Compound  Space group  Case  Method  Remark  Average DOS within approximately ±0.4 eV of the Fermi level [states/eV per atom]
Cs2BiF6  P-3m1  neutral F vacancy, 27-atom cell  r2SCAN+D3(BJ)-ATM+SOC  doubtful: the average over energy may be far from the value at the Fermi level itself, and can even change the other way  0.179